Computed values

## Au₄Ag₂Bi₃ (C2/m, no. 12), on the lattice of Au4Ag2In3
DFT (PBEsol) results
compression modulus: 170 GPa

## 2H delafossite InAgO₂
r2SCAN meta-GGA results
compression modulus: 127 GPa

## Mn2CoGe (F-43m)
r2SCAN meta-GGA results
compression modulus: 128 GPa

## ordered Hg₀.₇₅Zn₀.₂₅Se₀.₅Te₀.₅ (R3m, no. 160)
DFT-LDA results
compression modulus: 66 GPa